DFT results

OH-terminated amorphous SiO2 (4.1 OH nm⁻²), reaction [C2H2N3]* + Mo(CO)6 → [C2H2N3]Mo(CO)5* + CO at a full inhibitor layer of 1,2,4-triazole (bound by triazole + OH* → C2H2N3* + H2O; 3.4 per nm²), less one molecule per cell,, 10 Pa gas pressure, 1.45 nm² cell; transition-state theory on rev-vdW-DF2//r2SCAN+rVV10 (remark: not checked against measurements; from a constrained structure, not a true saddle; one patch of a glass that a learned potential made; the slab has a lower form; with estimated vibrations); log₁₀ of the net reaction rate per surface site (s⁻¹) at 150 °C, side reactions ignored: -10.4; log₁₀ of the net reaction rate per surface site (s⁻¹) at 250 °C, side reactions ignored: -8.5; log₁₀ of the net reaction rate per surface site (s⁻¹) at 350 °C, side reactions ignored: -7.2
cadmium telluride (CdTe) (space group F-43m, #216), Al replacing Cd at the coherent twin interface with (111) twin plane, rotational twin, defect charge q = +1; HSE06 on r2SCAN geometries (remark: not checked against measurements); dopant segregation energy at the site closest to the fault plane, taken from the side of the polar fault with the lower dopant energy, negative values meaning segregation is favored: 0.014 eV; minimum segregation energy over sites near the planar fault, for the side of the polar fault on which the defect has the lower energy, negative if bound to the fault: -0.003 eV
elementary step SiH2OH* + * → SiHOH* + H* on Mo(111); harmonic transition-state theory on RPBE//rev-vdW-DF2; log10(k1/s⁻¹), forward step, T = 200 °C: 10.8; log10(k1/s⁻¹), forward step, T = 300 °C: 11.2; log10(k1/s⁻¹), forward step, T = 400 °C: 11.5; log10 of the reverse reaction rate per site in s⁻¹ at unit coverages and 300 °C: 8.9
bare AlN(10-10), C atom (bonded to O, and to Al of the surface) of intact adsorbed CO, coverage 1.08 per nm²; r2SCAN on r2SCAN+rVV10 geometries (remark: less sure, as electrons probably drifted into a level that the hole pulls down); Bader charge on C in the core-hole state, including the charge of the hole: 0.47 e; screening electrons gained by the adsorbate with the core hole (Bader count, which overstates charge transfer): 0.75
amorphous Si2N2O surface terminated with 1.7 NH2, 3.4 OH and 3.4 NH groups per nm², reaction NH2* + BuSH → SBu* + NH3 (BuSH = butanethiol), lateral cell area: 1.18 nm²; ωB97M-V//r2SCAN+rVV10 (remark: not checked against measurements; its edge-sharing tetrahedra may be unusually reactive; one patch of a glass that a learned potential made; the gaseous product is hardly bound there; the slab has a lower form); reaction energy to the adsorbed products, relative to the separated reactants: -0.33 eV
interstitial N at the coincidence interface of B20 CoSi(001) with TiN(001), areal solute density 1/0.77 nm⁻², commensurate 4:9 surface cells, θ = 0°, ε(TiN) = -2.4%, -2.4%; RPBE (remark: the same calculation in r2SCAN missed its lab check; an idealized interface, with no sites tried inside the TiN; the interface was relaxed in a higher electronic state; the host has moments that may be an artifact); change in Griffith work of interfacial separation per solute atom (Rice-Wang, negative if embrittling), solute on the TiN fracture surface: 1.37 eV
CpH adsorbed on Al/Co-terminated CoAl(110); rev-vdW-DF2; ΔZPE of adsorption: 0.03 eV; q_ads (Bader): -0.79 e; work function change upon adsorption at one adsorbate per 0.91 nm²: -0.87 eV; highest-frequency harmonic mode of the adsorbate: 3049 cm⁻¹
oxygen interstitial (O_i) in low-density amorphous InGaZnO4, density 4.75 g/cc, site forming a peroxide in charge state 0, one O bonded to Ga (1.89 Å) and In (2.15 Å), the other to Zn (2.05 Å) and In (2.22 Å); HSE06 (relaxed in HSE06) (remark: a learned potential made the glass; not checked against measurements, and a related check on crystals missed; one site in one model; includes a lasting rearrangement of the glass; a lower form of another sort isn't counted); effective Hubbard correlation energy U of the defect: -1.00 eV
initially clean Si(100)-p(2×2) (asymmetric dimers) with 1.7 HBr/nm² added, recoil ejection of Br from the surface, momentum imparted along the outward normal to the topmost atom, Br, held to the surface by 1 Br-Si bond, 1.18 nm² surface cell at 0 K; r2SCAN molecular dynamics (remark: this method missed its lab check on differences between elements' cohesive energies); energy threshold for recoil-induced ejection (E_thr): 4.79 eV; ratio of threshold recoil energy to frozen-atom removal energy: 1.32
reaction Ir(MeCp)(chd)* → Ir(chd)* + (MeCp)* on Ir(111) precovered with 5.0 O per nm², 1.61 nm² cell, chd: 1,3-cyclohexadiene; optB88-vdW//rev-vdW-DF2 (remark: the same calculation in rev-vdW-DF2 missed its lab check on clean surfaces' barriers; the barrier may be too high, as the path starts above the reactants' lowest state; the clean surface's value is doubtful; DFT didn't follow the whole path; it binds differently on the clean surface); change in transition-state energy from the clean surface, with both energies relative to the gas: 0.04 eV
a shorted capacitor of tetragonal (P4mm) BaTiO3 (001) between SrO-ended SrRuO3(001) electrodes, 17 cation planes thick, ending in TiO2, cubic perovskite SrRuO3 strained to fit the film, abrupt single-domain model; PBEsol on r2SCAN+rVV10 geometries (remark: not checked against measurements; a band edge may be pinned at the Fermi level); out-of-plane E-field in the film (negative if depolarizing): -2.0 MV/cm
(32-51) twin boundary in WC-type WC; PBEsol + Landauer transport (remark: the same calculation in r2SCAN missed its lab check on pure metals' clean boundaries; a lower structure may exist); area-normalized resistance: 9.53 fΩ m²; mean electron reflectivity: 74.3 %; ballistic Landauer conductance per unit area: 0.07794 ×10¹⁵ S/m²
a 6-atom Ru cluster on β-Si3N4(10-10) with 4.5 NH2 and 4.5 NH per nm², lowest form found, unreacted with the surface; rev-vdW-DF2 (remark: the same calculation in r2SCAN+rVV10 missed its lab check; rests on an intact structure that is metastable against reacting with the surface); fragmentation energy, N → 3 + 3 atoms, both fragments adsorbed: 6.08 eV
clean Ru(0001) surface, Cl atom (bonded to 3 Ru of the surface) of reacted AlMe2Cl (split into CH3Al (on Ru), CH3 (on Ru) and Cl (on Ru)), coverage 0.99 × 10¹⁴ cm⁻²; r2SCAN+rVV10 (remark: other products may be lower); shortest adsorbate–surface Cl–Ru distance: 2.47 Å; maximum Cl–Ru bond distance to the substrate: 2.49 Å; vertical distance above the highest heavy atom of the adsorbate-free surface: 1.9 Å
hafnia (HfO2) (space group Pca21, #29), Mn(Hf) center; DFT-r2SCAN (remark: this charge state isn't settled); shortest Mn–O bond length, q = +3: 1.64 Å; Mn displacement from the ideal lattice site, charge state +3: 0.27 Å
polar orthorhombic HfO2 (space group Pca2_1) with 12.5% of the cations replaced by Sc and 12.5% by Nb, zero stress, single Hf24Sc4Nb4O64 SQS, homogeneous polarization switching via Pbcm, O ions crossing the cation planes; DFT-r2SCAN (remark: the same calculation in r2SCAN+rVV10 missed its lab check; real films switch at far lower fields); Ec,int from the path's maximum slope, forward direction: 18.3 MV/cm; intrinsic coercive field from the maximum slope of the switching path, backward: 17.6 MV/cm